Computed values

| crystal | space group | theory | DOS within ~0.2 eV of E_F [states/eV per atom] |
|---|---|---|---|
| La2NiSb2Zn | P-6m2, no. 187 | DFT-LDA | 0.767 |
| CHfN3Zr3 | Pm-3m, no. 221 | BEEF-vdW | 0.294 |